DFT results

## cubic perovskite AgMgF3
DFT (r2SCAN) results
bulk over shear modulus: 2.09
longitudinal sound speed: 5.38 km/s
transverse sound speed: 2.91 km/s
mean sound speed: 3.25 km/s
Debye temperature: 423 K
minimum lattice thermal conductivity: 1.2 W/(m K)